Formula & Space group & Functional & Remark & Bulk modulus [GPa] \\
\hline
ordered Zn$_{0.75}$Hg$_{0.25}$S$_{0.5}$Se$_{0.5}$ & R3m, No. 160 & SevenNet-0 (machine-learned potential) & - & 56 \\
Zr$_2$BC & Amm2, No. 38 & PET-MAD-S 1.6 (machine-learned potential) & - & 180 \\
AlB$_4$N$_5$ & I$\bar{4}$, No. 82 & PET-OMAD-S (machine-learned potential) & - & 319 \\
Hg3STeSe & P21 & DFT (PBEsol) & - & 50 \\
Nb$_6$IrPt & Pm$\bar{3}$, No. 200 & PET-OMAD-S (machine-learned potential) & - & 202 \\
Ta$_2$VN$_3$ & Ima2, No. 46 & DFT (PBEsol) & - & 309 \\
ordered Cd$_{0.2}$Mg$_{0.8}$O & I$\bar{4}$m2, No. 119 & r2SCAN meta-GGA & - & 121 \\
Cd$_7$S$_4$Se$_3$ & R3m, No. 160 & DFT (PBEsol) & - & 57 \\
ZrIrNiSi2 & I-4m2 & SevenNet-0 (machine-learned potential) & - & 188 \\
Na$_2$YBiTe$_2$Se$_2$ & P2/m, No. 10 & PET-MAD-S 1.6 (machine-learned potential) & - & 32 \\
Co$_2$WAl & P4/mmm, No. 123 & r2SCAN meta-GGA & - & 251 \\
Cd5SeTe4 & R3m & Stillinger-Weber (force field) & - & 45 \\
Ag2SnSe2Te & Cmc21 & DFT (PBEsol) & - & 49 \\
InSeI & C2/m, No. 12 & DFT-LDA & doubtful: it relaxed to a cell whose proportions differ from the given one's by over 8% & 21 \\
GaAlB2As3P & Pm & DFT (PBEsol) & - & 96 \\
In$_4$NP$_2$As & Pm, No. 6 & GFN1-xTB (tight binding) & - & 62 \\
Na$_3$Ba$_2$CaP$_2$Bi & Amm2, No. 38 & DFT (PBEsol) & - & 34 \\
PdCd$_2$ & P$\bar{3}$m1, No. 164 & DFT (PBEsol) & - & 89 \\
YAgO & P4/nmm, No. 129 & HSE06 hybrid DFT & - & 71 \\
V$_4$CrFe$_3$ & C2, No. 5 & MACE-MPA-0 (machine-learned potential) & - & 185 \\
RuCuAl & P-3m1 & DFT (PBEsol) & - & 196 \\
SrMgAl$_2$ & R3m, No. 160 & DFT (PBEsol) & - & 35 \\
TiMoNi2Zn2 & P-3m1 & DFT (PBEsol) & - & 185 \\
Sr$_6$AsN & C2/m, No. 12 & DFT (PBEsol) & - & 20 \\
Ba2SrTeS2 & Cm & DFT (PBEsol) & - & 41 \\
ordered Sr$_{0.75}$Ca$_{0.25}$Ge & Cm, No. 8 & DFT (PBEsol) & - & 44 \\
Cd$_2$MgSeTe$_2$ & P3m1, No. 156 & DFT (PBEsol) & - & 42 \\
Gd$_3$TiO & P$\bar{4}$m2, No. 115 & MACE-MPA-0 (machine-learned potential) & - & 71 \\
Li2CaOS & P4/mmm & SevenNet-l3i5 (machine-learned potential) & - & 68 \\
LuH$_2$Br & R$\bar{3}$m, No. 166 & MACE-MPA-0+D3(BJ) (machine-learned potential) & - & 42 \\
In$_2$Ga$_4$P$_3$Sb$_3$ & P3m1, No. 156 & DFT (PBEsol) & - & 58 \\
In$_2$GeS & R$\bar{3}$m, No. 166 & HSE06 hybrid DFT & - & 60 \\